{"formula": "[WO(C₂H₄NO₂)(OH)₂(H₂O)]⁰(aq)", "case": "distorted octahedral, doublet, ligand bound by 1 amine N and 1 carboxyl O; ligand, in any protonation state: glycinate", "xc": "B3LYP-D4/C-PCM with no outer waters", "distance from the W center to the coordinated carboxyl oxygen [Å]": 2.082, "length of the bond between W and the amine N of the ligand [Å]": 2.377, "d(W–O_oxo) [Å]": 1.733, "shortest W–O(hydroxo) bond distance [Å]": 1.944, "longest W–O(hydroxide) bond length [Å]": 1.955, "d(W–OH2) [Å]": 2.191}